Calculated properties

C5FeO5 in C2/c, at 6 GPa / mBJ (remark: doubtful) / direction-averaged hole mass mh (harmonic mean): 7.779 m0
hcp magnesium in P63/mmc, +3% equibiaxial strain in (0001) / DFT (PBEsol) (remark: doubtful: the k-mesh, or the interpolation on it, may be too coarse; without LO-TO splitting) / highest optical phonon frequency at Γ: 252 cm-1 [expt.: unstrained Mg (hcp, P63/mmc): highest zone-centre phonon 7.23 THz (290 K, Γ3+ mode, from force-constant fit to measured phonon data)]
Nb5B6 in Cmmm, -2.4% equibiaxial strain in (100) / r2SCAN meta-GGA / average volume per atom: 10 A^3/atom
CdNi5 in Cmmm / rVV10 / computed energy band gap: 0.0 eV
Sn2Ge3Se2Te3 in Imm2, [001] axis strained uniaxially by +3% / PET-OMat-S (machine-learned potential) / average volume per atom: 29 A^3/atom
PtV2Se6 in C2/m, antiferromagnetic order between adjacent (010) planes / HSE06+D3(BJ) / largest on-site spin moment: 1.579 Bohr magnetons
SrRh2Se6 in P-31m / r2SCAN-L / average volume per atom: 24 A^3/atom
pentafluorophenylsilver (AgC6F5) in Cmcm / optPBE-vdW / computed Eg (direct): 3.426 eV
HfNb4C5 in R-3m / DFT (PBEsol) / average volume per atom: 11 A^3/atom
FeNi5 in P4/mmm / rMS-RPBEl / computed energy band gap: 0.0 eV
In3GaN2As2 in Pmm2 / HSEsol / computed energy band gap: 0.0 eV
HMnOBr in Pmc21, fixed HMnOCl cell / PBEsol+DMFT / largest long-lived d-shell local moment in the paramagnetic state: 4.855 Bohr magnetons / largest equal-time local magnetic moment of any d shell: 4.869 Bohr magnetons
GaAlBAs3 in Cm, on the lattice of GaAlBP3 / r2SCAN meta-GGA / mean NN distance: 2.130 Å
γ-TiCu in P4/nmm, shear strain of +1.5% between the [110] and [001] directions / PET-MAD-S 1.6 (machine-learned potential) / strain energy: 0.928 meV/atom / shear component of the stress tensor: 1.385 GPa
C2Cl6Br5SeTa in Cmc21 / rVV10 / direction-averaged hole mass mh (harmonic mean): 2.715 m0
Cs3Rb2CuBiSb in R3m / PET-OMat-S (machine-learned potential) / average volume per atom: 45 A^3/atom
In6Al3GaP10 in Pm, -1.5% biaxial strain in the (100) plane / r2SCAN meta-GGA / electron effective mass: 0.21 m0
CsCl-type barium sulfide / GLLB-SC (remark: doubtful) / direction-averaged hole mass mh (harmonic mean): 0.539 m0
CsO2Cl in Cmcm, -1.5% equibiaxial strain in (100) / DFT (PBEsol) / computed Eg (direct): 2.538 eV
Ba2VO3H in Immm / DFT (PBEsol) / average volume per atom: 14 A^3/atom
KMnBiCl6 in P312, magnetic ordering: ferromagnetic / DFT-LDA (remark: doubtful: it relaxed to a cell whose proportions differ from the given one's by over 8%) / computed energy band gap: 1.9 eV
MgRhF6 in R-3 / HSE06 hybrid DFT / largest on-site spin moment: 0.792 Bohr magnetons
Al2GeSe in I-42d, -2.4% biaxial strain in (001), no Poisson relaxation / DFT (PBEsol) / direction-averaged hole mass mh (harmonic mean): 0.468 m0 / strain energy: 12.56 meV/atom / average in-plane stress (tensile positive): -3.597 GPa
In4SSeTe4 in Cm, fixed Sb4SSeTe4 cell / DFT-LDA / computed energy band gap: 0.0 eV